Computed values

[PBEsol on HSE06 geometries] wurtzite AlN in P63mc, hexagonal, Li-Y pair (Li_Al–Y_Al), charge -1, spin 1/2, about Cs symmetry, nucleus: Al with 4 N at 1.84 to 1.91 Å, 4.67 Å from the atom with the most spin, mean of 2 alike: ²⁷Al nuclear quadrupole coupling constant (NQCC) = -3.37 MHz, spin-up minus spin-down electron count in the atom's Voronoi cell = 0.005 electrons